Computed values

1. reaction of TaCl5 with SiHCl3 to form Ta(SiCl3)Cl4 and HCl in the gas phase: ωB97X-D3(BJ) (remark: an atom bridges the metal and another atom in the product) Ta-Si distance (new bond, first product) 2.56 Å, Mayer's bond order for the new tantalum-silicon bond in the first-listed product 0.85, Hirshfeld charge of Ta in the first product 0.47 e